GaN with a Ti0.7Nd0.3O1.85 overlayer / r2SCAN with hybrid band edges (remark: a learned potential made the glass; 4f levels left out) / hole barrier: 0.917 eV
TaSi3/ZrO2 interface / r2SCAN with HSE06 band edges (remark: a learned potential made the glass; doubtful) / hole barrier: 3.903 eV
crystalline CdNb/HfO2 interface / r2SCAN with HSE06 band edges (remark: a learned potential made the glass; doubtful) / hole barrier: 4.248 eV
crystalline Ta3AlN4/ZrO2 interface, with 4.5 O/nm² at the interface / r2SCAN with HSE06 band edges (remark: a learned potential made the glass; doubtful) / hole barrier: 3.847 eV